First-principles data

- monoclinic BaHfO6PbZr (space group Cm, No. 8): HSE06 hybrid DFT (remark: doubtful: the cell and its end members may not have kept one structure) E_mix (ref. BaPbHf2O6 and BaPbZr2O6, both Imm2) -0.216 meV/atom